Calculated properties

We ran r2SCAN+U on V3O4 in P-1 and found that its mass per unit volume is 4.92 g/cc, its formation energy with respect to competing phases is 22 meV atom⁻¹ and its N(E_F) is 0.05 per eV per atom.

When BiSbS in C2/m is calculated with r2SCAN+rVV10, the mass per unit volume is 6.96 g/cc, the formation energy with respect to competing phases is 52 meV atom⁻¹ and the cohesive energy (E_coh) is 3.01 eV/atom.

We ran r2SCAN+rVV10 on V3AlBi in R3m and found that its mass per unit volume is 7.01 g/cc, its formation energy with respect to competing phases is 53 meV atom⁻¹, its cohesive energy (E_coh) is 4.38 eV/atom and its N(E_F) is 0.20 per eV per atom.

We ran r²SCAN on Sr2SmMgN3 in P21 and found that its mass per unit volume is 5.21 g/cc.